With rev-vdW-DF2//r²SCAN+rVV10, we obtain for the reaction Sc* + F* + Si(CH3)3(OCH3)(g) → Sc(OCH3)* + SiF(CH3)3(g) at a top Sc atom (originally bonded to 5 F) on ScF3(100) at its fivefold site (cell area 1.62 nm²) (remark: not checked against measurements) an energy change on ligand uptake of -0.16 eV.

Calculations on the reaction Hf(hfac)2* + Hhfac(g) → Hf(hfac)3* + H* (on O) at a top Hf atom (originally bonded to 6 O) on clean monoclinic HfO2(-111) surface (cell area 1.31 nm²) with HSE06-D3(BJ)//r²SCAN+rVV10 (remark: not checked against measurements; a state may be metastable; crowded by its periodic images; the last uptake includes an O atom's return to its site) yield an energy change on ligand uptake of 0.39 eV.

With HSE06-D3(BJ)//r²SCAN+rVV10, we obtain for the reaction InCl3(NMe3)* + NMe3(g) → InCl3(NMe3)2* at a top In atom (originally bonded to 5 O) on In2O3 (bixbyite), (111) surface, no adsorbates (cell area 1.78 nm²) (remark: not checked against measurements; a state may be metastable) an energy change on ligand uptake of -0.03 eV.

Calculations on the reaction Ga(tfac)2* + Htfac(g) → Ga(tfac)3* + H* (on O) (tfac = trifluoroacetylacetonate) at a top Ga atom (originally bonded to 3 O) on bare (010) face of beta-phase Ga2O3 (cell area 1.37 nm²) with RPBE//r²SCAN+rVV10 (remark: not checked against measurements; a state may be metastable; crowded by its periodic images; the surface is metastable, as it has a lower form) yield an energy change on ligand uptake of 0.30 eV.

With rev-vdW-DF2//r²SCAN+rVV10, we obtain for the reaction Al(acac)* + F* + Sn(acac)2(g) → Al(acac)2* + SnF(acac)(g) at a top Al atom (originally bonded to 5 F) on α-AlF3(01-12), 5c site (cell area 1.92 nm²) (remark: not checked against measurements; a state may be metastable) an energy change on ligand uptake of 0.21 eV.

Calculations on the reaction Hf* + F* + SiI4(g) → HfI* + SiFI3(g) at a top Hf atom (originally bonded to 6 F) on HfF4 in amorphous form (cell area 1.39 nm²) with HSE06-D3(BJ)//r²SCAN+rVV10 (remark: not checked against measurements; one site of one small amorphous model) yield an energy change on ligand uptake of -0.23 eV.

With HSE06-D3(BJ)//r²SCAN+rVV10, we obtain for the reaction ZrI* + F* + HI(g) → ZrI2* + HF(g) at a top Zr atom (originally bonded to 6 F) on (100) face of β-ZrF4 (cell area 1.54 nm²) (remark: not checked against measurements) an energy change on ligand uptake of 0.24 eV.

With ωB97M-V//r²SCAN+rVV10, we obtain for the reaction Zn(CF3COO)* + CF3COOH(g) → Zn(CF3COO)2* + H* (on O) at a top Zn atom (originally bonded to 3 O) on clean wurtzite ZnO(10-10) surface (cell area 1.34 nm²) (remark: not checked against measurements; a state may be metastable) an energy change on ligand uptake of -2.09 eV.

With RPBE//r²SCAN+rVV10, we obtain for the reaction Zr* + F* + H(Me2amd)(g) → Zr(Me2amd)* + HF(g) (Me2amd = N,N'-dimethylacetamidinate) at a top Zr atom (originally bonded to already come out onto the surface, 6.4 Å from its site, and has 6 F) on fluorinated monoclinic ZrO2(-111), with 18.0 F per nm² (in a rebuilt form of the surface, 1.33 nm² cell) (remark: not checked against measurements; includes a rearrangement of the surface; the surface has many rebuilt forms, and lower ones may exist; the surface is metastable, as it has a lower form) an energy change on ligand uptake of 1.15 eV.

With r²SCAN+rVV10, we obtain for the reaction Hf(NH2)2* + F* + NH3(g) → Hf(NH2)3* + HF(g) at a top Hf atom (originally bonded to already come out onto the surface, 6.3 Å from its site, and has 6 F) on HfO2(-111) (monoclinic, fluorinated surface, 18.3 F/nm²) (on a reconstructed surface, cell area 1.31 nm²) (remark: not checked against measurements; the surface has many rebuilt forms, and lower ones may exist; the surface is metastable, as it has a lower form) an energy change on ligand uptake of 0.70 eV.

Calculations on the reaction Al(hfac)2* + F* + Hhfac(g) → Al(hfac)3* + HF(g) at a top Al atom (originally bonded to 3 O and 3 F) on fluorinated α-Al2O3(0001), with 15.3 F per nm² (1.37 nm² cell) with r²SCAN+rVV10 (remark: not checked against measurements) yield an energy change on ligand uptake of 0.17 eV.

Calculations on the reaction ZrCl2* + F* + SiCl4(g) → ZrCl3* + SiFCl3(g) at a top Zr atom (originally bonded to 6 F) on amorphous ZrF4 (1.39 nm² cell) with ωB97M-V//r²SCAN+rVV10 (remark: not checked against measurements; a state may be metastable; one site of one small amorphous model) yield an energy change on ligand uptake of 0.24 eV.

Calculations on the reaction NiI* + Cl* + HI(g) → NiI2* + HCl(g) at a top Ni atom (originally bonded to 5 Cl) on NiCl2(10-14) (1.44 nm² cell) with HSE06-D3(BJ)//r²SCAN+rVV10 (remark: not checked against measurements) yield an energy change on ligand uptake of -0.25 eV.

With RPBE//r²SCAN+rVV10, we obtain for the reaction Y(OCH3)2* + F* + Si(CH3)3(OCH3)(g) → Y(OCH3)3* + SiF(CH3)3(g) at a top Y atom (originally bonded to 8 F) on YF3(010) (1.66 nm² cell) (remark: not checked against measurements; a state may be metastable) an energy change on ligand uptake of 0.80 eV.

With HSE06-D3(BJ)//r²SCAN+rVV10, we obtain for the reaction Mg(acac)* + Cl* + Hacac(g) → Mg(acac)2* + HCl(g) at a top Mg atom (originally bonded to 5 Cl) on MgCl2(10-14) slab (cell area 1.56 nm²) (remark: not checked against measurements) an energy change on ligand uptake of -0.18 eV.

With RPBE//r²SCAN+rVV10, we obtain for the reaction Al* + F* + SiBr4(g) → AlBr* + SiFBr3(g) at a top Al atom (originally bonded to 4 F and 2 O) on amorphous AlOF (in a rebuilt form of the surface, 1.39 nm² cell) (remark: not checked against measurements; one site of one small amorphous model) an energy change on ligand uptake of 0.03 eV.

With HSE06-D3(BJ)//r²SCAN+rVV10, we obtain for the reaction Co* + Cl* + H2(g) → CoH* + HCl(g) at a top Co atom (originally bonded to 5 Cl) on CoCl2(10-14) slab (cell area 1.49 nm²) (remark: not checked against measurements; another spin state is close in energy) an energy change on ligand uptake of 1.79 eV.